First-principles data

[r²SCAN+rVV10 shifted to the HSE06 gap] Rb₂SiTe₂Se (#12): refractive index in the long-wavelength limit = 2.14, optical permittivity ε_opt = 4.56, refractive index at 589 nm = 2.27, long-wavelength birefringence = 0.223, optical birefringence at 589 nm = 0.309, direct optical absorption onset E_onset at 1 μm⁻¹ = 2.81 eV
[r²SCAN+rVV10] plumboselite (Pb₃O₅Se): heat of formation = -1.23 eV/atom
[DFT-r2SCAN] SnCu₃ (#194): Im ε_inter at ħω = 0.5 eV = 75, Im ε_inter at ħω = 0.75 eV = 26, Im ε_inter at ħω = 1 eV = 11, Im ε_inter at ħω = 1.25 eV = 5.5, Im ε_inter at ħω = 1.5 eV = 6.9, Im ε_inter at ħω = 2 eV = 26
[DFT-r2SCAN] Ir₂RhY₄ (#166): heat of formation = -0.87 eV/atom